Compound; Case; Functional; Remark; Segregation energy, E_seg = E(segregated) − E(most stable site in bulk Ru) [eV]
interstitial C at the asymmetric 53° GB in hexagonal close-packed Ru with boundary planes (12 -10 -2 3)/(-4 -6 10 13); site 90 of 123, sorted from most to least stable with an ML potential, 0.77 solute atoms nm⁻²; r2SCAN; not checked against measurements; -0.16